Computed values

A substitutional C impurity at the As site next to a substitutional S impurity at the As site in zinc-blende GaAs (charge 0, atom: Ga with 1 C at 2.02 Å, 2 As at 2.49 Å and 1 S at 2.69 Å, 2.0 Å from the defect) was studied in r2SCAN ΔSCF (remark: such values missed their lab check, which had only other elements; one k-point can split like atoms by about 0.3 eV), where its core-level Ga 2p binding-energy shift (relative to the perfect crystal) equals 0.30 eV, its initial-state part of the Ga 2p shift (relative to the perfect crystal) equals 0.17 eV and its final-state (screening) part of the Ga 2p shift (relative to the perfect crystal) equals 0.13 eV.

Within RPBE, the Si-doped Σ7(111) twist grain boundary in fcc Cu (one solute atom per 1.16 nm²) (remark: the same calculation in r2SCAN missed its lab check) is found to have a segregation energy from a substitutional site in bulk Cu (negative if bound) (most stable site) of -0.09 eV.

A substitutional Tc impurity at the Si site in β-Si₃N₄ [P6₃/m] (net spin 1 μB at charge 0 and 0 μB at charge -1) was studied in DD-r2SCAN, where its mass-weighted displacement ΔQ between the charge states (0/-1) equals 1.39 amu^½ Å and its largest displacement of an atom between the charge states (0/-1) equals 0.11 Å.

W on Ga's site near the interface of amorphous Al2O3 on amorphous InGaZnO4 (2.6 Å into the amorphous InGaZnO4 from interface 2) was studied in TASK (remark: one site in one model; shallow levels aren't counted; includes a wider rearrangement of the stack), where its stable charge across the gap of amorphous InGaZnO4 equals 3 e.

Within r2SCAN+rVV10, W(CO)6 adsorbed on bare monoclinic HfO2(001) (coverage 0.95 per nm², intact) (remark: the surface is metastable, as it has a lower form; a bond of the surface opens) is found to have a deformation energy of the surface of 4.26 eV, a deformation energy of the adsorbate of 3.46 eV, an interaction energy of the deformed adsorbate and surface of -10.05 eV and a nonlocal dispersion term of the adsorption energy of -0.59 eV.

Within PBEsol ΔSCF on HSE06 geometries, a Si atom (bonded to 1 H at 1.49 Å, 2 O at 1.63 Å and 1 Ge at 2.46 Å; bonded to the added H; 0.5 Å into the amorphous SiO2 from the Si0.75Ge0.25/SiO2 interface at the channel's upper face) at interstitial H (charge 0; spin moment 1 μB; 1.4 Å into the amorphous SiO2 from the Si0.75Ge0.25/SiO2 interface at the channel's upper face) in a stack of HfO₂/SiO₂ on Si₀.₇₅Ge₀.₂₅(001) pseudomorphically strained to Si (remark: atoms' shifts narrowly missed their lab check; one small model of the interface; the alloy is an ordered stand-in; the frozen core made Si's shifts 12% too large in test molecules; includes this model's interface dipole) is found to have an initial-state part of the Si 2p shift (relative to the mean line inside the Si0.75Ge0.25 without the defect) of 1.03 eV and a final-state (screening) part of the Si 2p shift (relative to the mean line inside the Si0.75Ge0.25 without the defect) of 0.79 eV.

A substitutional Y impurity at the Hf site next to a substitutional Y impurity at the Zr site in ordered Hf₀.₅Zr₀.₅O₂ [Pc] (an ordered alloy, in its lowest form at each charge) was studied in DFT-r2SCAN (remark: not checked against measurements), where its lowest principal value of the elastic dipole (positive if it expands the crystal) (charge 0) equals 13.9 eV, its middle principal value of the elastic dipole (positive if it expands the crystal) (charge 0) equals 28.1 eV and its highest principal value of the elastic dipole (positive if it expands the crystal) (charge 0) equals 31.1 eV.

Si-N bond scission by aqueous HF in Si(NH₂)₃-NH₂ (a model cluster for Si3N4) (4 further explicit waters, etchant at 1 mol/L, associative path) was studied in r2SCAN-D4/SMD//B3LYP-D4 (remark: this method missed its lab check; ωB97M-V's Si-N barriers are far below those from measured etch rates), where its Gibbs energy barrier at 25 °C (largest rise from the reactants or any minimum reached first) equals 23.2 kJ/mol and its log10 of the Eyring rate per bond in s⁻¹ (25 °C, 1 mol/L of etchant) equals 8.7.

an extra Sc atom in organosilicate glass (SiCOH) with one methyl group to three Si (charge 0, mean over cells' lowest sites) was studied in DFT-r2SCAN (remark: this method missed its lab check; the glass is a bond-switching model), where its distance from Sc to its nearest atom equals 1.92 Å.

Within collision-limit rate theory on PW6B95-D3(BJ)//ωB97X-D3(BJ), the protonolysis reaction GaF₃ + CH₃CH(CH₃)OH → Ga(CH₃CH(CH₃)O)F₂ + HF in the gas phase (remark: the same calculation in ωB97M-V missed its lab check on rates; no saddle was found, and the real rate may be far lower; the pair may be trapped as a complex) is found to have a log10 of an upper bound on the rate constant in cm³ molecule⁻¹ s⁻¹ (100 °C, high-pressure limit) of -12.2, a log10 of an upper bound on the rate constant in cm³ molecule⁻¹ s⁻¹ (200 °C, high-pressure limit) of -11.9, a log10 of an upper bound on the rate constant in cm³ molecule⁻¹ s⁻¹ (300 °C, high-pressure limit) of -11.7 and a log10 of an upper bound on the rate constant in cm³ molecule⁻¹ s⁻¹ (400 °C, high-pressure limit) of -11.6.

Within DFT-r2SCAN, an ordered alloy with Al substituting for 1 of 16 Ge atoms in Ge [Fd-3m] (neutral Ge15Al cell of symmetry F-43m) (remark: good to about 1 Å³) is found to have a volume change per Al atom (from the pure host) of 2.2 Å³.

Within r2SCAN+rVV10//rev-vdW-DF2, the reaction cyclo[CH(SiI)CHCHCHCH]* → (Cp)* + SiI* on Mo/Si-terminated tetragonal MoSi2(110) (remark: the same calculation in rev-vdW-DF2 missed its lab check; the saddle has no imaginary mode on a rigid slab; the barrier may be too low, as DFT didn't follow the whole path; a much lower path may exist) is found to have an activation barrier from the adsorbed reactant of 1.28 eV.

acetylacetone (enol) adsorbed on bare TiC(100) (coverage 0.82 per nm², intact) was studied in rev-vdW-DF2 (remark: a bond of the surface opens), where its shortest bond from adsorbate C to surface C equals 1.48 Å.

Cleavage on the (111) plane of Ga2O3 [C2/m] (β-gallia-type structure, axes b < c < a, β = 104°, cut between atomic planes 1.16 Å apart, with O outermost on both sides) was studied in DFT-r2SCAN, where its traction (at a rigid opening of 1.4 Å) equals 12.0 GPa, its traction (at a rigid opening of 1.9 Å) equals 5.62 GPa, its traction (at a rigid opening of 2.6 Å) equals 1.97 GPa and its traction (at a rigid opening of 3.6 Å) equals 0.49 GPa.

interstitial H near the GeO₂/Ge(110) interface (2.4 Å into the Ge from interface 2, bonded to 2 Ge at charge +1, bonded to 1 Ge at charge -1) was studied in DFT-HSE06 (remark: one site in one model; this method missed its lab check), where its transition level above valence band of Ge (+1/-1) equals 0.43 eV, its transition level below conduction band of Ge (+1/-1) equals 0.23 eV, its transition level above valence band of amorphous GeO2 (+1/-1) equals 3.84 eV and its transition level below conduction band of amorphous GeO2 (+1/-1) equals 1.35 eV.

the transition state of the gas-phase protolysis Al(CH3)ClF + HF → AlClF2 + CH4 (singlet path) was studied in ωB97X-D3(BJ), where its Al-C distance (breaking bond) equals 2.03 Å, its Al-C Mayer bond order (breaking bond) equals 0.85, its H-F distance (breaking bond) equals 1.07 Å, its H-F Mayer bond order (breaking bond) equals 0.57, its Al-F distance (forming bond) equals 1.89 Å and its Al-F Mayer bond order (forming bond) equals 0.52.

A substitutional vanadium impurity at the Ti site in Pb₂ZrTiO₆ [R3m] was studied in r2SCAN with HSE06 band edges (remark: a further charge may be stable; this method missed its lab check), where its highest stable charge equals 1 e and its lowest stable charge equals -2 e.

Within HSE06-D3(BJ)//r2SCAN+rVV10, the reaction O-InMe2* + tBuOH → O-InMe(OtBu)* + CH4 (co-reactant's ligand exchange; following O-H* + InMe3 → O-InMe2* + CH4; the grafted In is bonded to one O and one OH of the surface) on hydroxylated α-cristobalite SiO₂(101) (single silanols, 4.9 OH/nm²) (1.63 nm² cell) (remark: r2SCAN+rVV10 missed its lab check on barriers) is found to have an activation barrier (from the adsorbed state) of 1.37 eV, a transition-state energy (relative to the separated reactants) of 0.31 eV and a reverse barrier (from the adsorbed products) of 1.53 eV.

gaseous 4-MeOC6H4NH2 (name: 4-methoxyaniline) was studied in binary-encounter-Bethe (BEB) theory on G0W0 levels//ωB97X-D3(BJ) (remark: not checked against measurements), where its electron energy at the peak of the ionization cross section equals 75 eV.

Within DFT-r2SCAN, (10-10) cleavage with Mn replacing Al atoms at the fracture plane in AlN [P6₃mc] (wurtzite structure, 1.62 Mn per nm² or 1 per 4 primitive cells of the plane, neutral cell, cut between atomic planes 1.79 Å apart, with Al and N outermost on both sides, with Mn in the crystal before cleaving) is found to have a Bader charge of Mn of 1.49 e, a shortest Mn-N distance of 1.918 Å, a magnetic moment of Mn of 3.49 μB and an expansion normal to the sheet of 0.04 Å.

Within HSE06 + transition-state theory with r2SCAN prefactors, missing oxygen atom in amorphous In-Ga-Zn oxide with In, Ga and Zn in the atomic ratio 3:2:1 (mean over samples) (remark: a learned potential made the glass; not checked against measurements) is found to have a log10 of the defect's diffusivity in cm²/s (at 100 °C, Fermi level at the conduction band minimum, with trapping at charge 0) of -20.0.

Within DD-r2SCAN, a substitutional Ir impurity at the In site in zinc-blende InP (in its lowest form at each charge) (remark: the spin is unsure) is found to have a lowest principal value of the elastic dipole (positive if it expands the crystal) (charge 0) of -10.5 eV, a middle principal value of the elastic dipole (positive if it expands the crystal) (charge 0) of -5.5 eV and a highest principal value of the elastic dipole (positive if it expands the crystal) (charge 0) of -5.5 eV.

the gas-phase proton-transfer reaction Al(CH₃)₂Cl + CH₃SH → Al(CH₃S)(CH₃)₂ + HCl was studied in ωB97M-V//ωB97X-D3(BJ), where its reaction enthalpy at 298 K equals 62.3 kJ/mol, its Gibbs energy of reaction at 100 °C and 1 bar equals 69.5 kJ/mol, its Gibbs energy of reaction at 200 °C and 1 bar equals 71.7 kJ/mol, its Gibbs energy of reaction at 300 °C and 1 bar equals 73.9 kJ/mol and its Gibbs energy of reaction at 400 °C and 1 bar equals 76.1 kJ/mol.

A substitutional C impurity at the N site next to a substitutional C impurity at the N site in zinc-blende BN (charge -1, spin 1/2, about C2v symmetry, nucleus: N with 4 B at 1.56 to 1.59 Å, 2.58 Å from the atom with the most spin, mean of 2 alike) was studied in DFT-HSE06, where its net p spin on the atom (in its PAW sphere) equals 0.025 electrons.